| compound | space group | case | theory | remark | result |
|---|---|---|---|---|---|
| gas-phase reaction AsH2(tBu) + NH3 → AsH(tBu)(NH2) + H2 | - | - | transition-state theory on ωB97M(2)//PBE0-D3(BJ) | not checked against measurements; the barrier from the reactants' complex may be much higher | log10(k′/s⁻¹), with k′ the pseudo-first-order rate constant at 100 Pa co-reactant and 200 °C -24.1; log10(k′/s⁻¹), with k′ the pseudo-first-order rate constant at 100 Pa co-reactant and 300 °C -19.5; log10(k′/s⁻¹), with k′ the pseudo-first-order rate constant at 100 Pa co-reactant and 400 °C -16.2 |
| amorphous 4:1:1 indium-gallium-zinc oxide | - | O vacancy (charge +1; the missing O was bonded to 3 In and 1 Zn; nearest metals In at 2.0 Å, In at 2.3 Å, Zn at 2.4 Å, In at 2.4 Å and Zn at 3.2 Å) | HSE06 | not checked against measurements; a learned potential made the glass; it may ionize in a larger cell | ΔE vs. the mean of the q+1 and q−1 charge states (state q never stable if ΔE > 0) 0.20 eV |
| a free-standing (101) film of 7 cation layers cut from non-polar orthorhombic (Pbcn) HfO2 | - | indexed on a 4.9 × 5.7 × 5.2 Å cell, bare | r2SCAN+rVV10 | not checked against measurements | average Bader charge per cation in cation layer 1 from the higher-E_vac surface 2.61 e; average Bader charge per cation in cation layer 2 from the higher-E_vac surface 2.64 e; average Bader charge per cation in cation layer 3 from the higher-E_vac surface 2.65 e; average Bader charge per cation in cation layer 4 from the higher-E_vac surface 2.66 e; average Bader charge per cation in cation layer 5 from the higher-E_vac surface 2.66 e; average Bader charge per cation in cation layer 6 from the higher-E_vac surface 2.65 e |
| clean Ru(0001) | - | reaction Hf(NO3)4 → Hf(NO3)4* (between the inhibitors) at a full inhibitor layer of acetylacetone (enol) (bound by Hacac → C5H7O2* + ½ H2; 2.5 per nm²), A = 1.57 nm², P = 10 Pa | transition-state theory on rev-vdW-DF2//r2SCAN+rVV10 | not checked against measurements; from a constrained structure, not a true saddle; other bonds change too; the adsorbed precursor is ionized, so this holds only at about one per cell; the inhibitors move aside, over an unknown barrier; the top may be a constrained point on the way into the layer; with estimated vibrations | lg(r_net / s⁻¹) per site, competing pathways excluded, T = 150 °C -2.5; lg(r_net / s⁻¹) per site, competing pathways excluded, T = 250 °C -2.4; lg(r_net / s⁻¹) per site, competing pathways excluded, T = 350 °C -2.3 |
| interstitial Fe in amorphous SiO2 | - | q = +1, mean over supercells | PBEsol on r2SCAN geometries | the same calculation in r2SCAN missed its lab check; a learned potential made the glass | migration barrier over 10 Å from the lowest-energy site 0.69 eV |
| Pt(111) with a terrace O density of 0.9 per nm² | - | etch step *Pt + *O → PtO(g) (the Pt is an adatom, and takes O from the terrace), 1.07 nm² supercell | RPBE//r2SCAN+rVV10 | not checked against measurements; its electronic state is in doubt; the product is barely a minimum | reverse barrier from the adsorbed products 0.06 eV |
| WO3 (tungstia) | P2_1/c | interstitial aluminum (Al_i) | r2SCAN | - | d_min(Al–O), q = +3 1.93 Å |
| the gas-phase dissociative electron attachment e⁻ + CF3SF5 → SF5⁻ + CF3 | - | parent molecule: trifluoromethylsulfur pentafluoride | PBE0-D3(BJ)//ωB97X-D3(BJ) | not checked against measurements | E_th (thermochemical, 0 K) -1.34 eV |
| reaction Al(acac)(CH3)2* → Al(acac)(CH3)* + CH3* on Al-terminated θ-CuAl2(001) | - | acac: acetylacetonate | r2SCAN+rVV10//rev-vdW-DF2 | the same calculation in rev-vdW-DF2 missed its lab check | energy barrier for the surface reaction from the adsorbed initial state 0.26 eV; apparent activation energy relative to the gas-phase reactant -1.73 eV |
| amorphous InGaZnO4 of low density (5.53 g/cm³) | - | O atom (bonded to 1 In, 2 Ga and 1 Zn; 3.44 Å from the defect) at interstitial H (charge -1; as a hydroxyl; nearest metals In at 2.5 Å, Ga at 2.6 Å, In at 2.8 Å, In at 2.8 Å and Zn at 2.9 Å) | r2SCAN | such values missed their lab check; a learned potential made the glass; it may ionize in a larger cell; metals trap two of the electrons, and in HSE06 such forms are almost never as stable as charge +1 | electric quadrupole coupling constant C_Q of the O-17 nucleus 3.64 MHz; electric field gradient asymmetry parameter 0.17 |
| gaseous B(vinyl) | - | name: vinylboron | binary-encounter-Bethe (BEB) theory on Hartree-Fock orbitals with an ωB97M-V threshold | not checked against measurements | electron-impact TICS at 10 eV 0.299 Å²; electron-impact TICS at 12 eV 0.803 Å²; electron-impact TICS at 15 eV 1.68 Å²; electron-impact TICS at 20 eV 3.13 Å²; electron-impact TICS at 30 eV 5.20 Å²; electron-impact TICS at 50 eV 6.78 Å² |
| gaseous BCl3(NHMe2) | - | name: trichloro(dimethylamine)boron | ωB97M-V//ωB97X-D3(BJ) | not checked against measurements | IP_vert 10.25 eV; AIE (cation is a loosely bound fragment complex) 9.20 eV |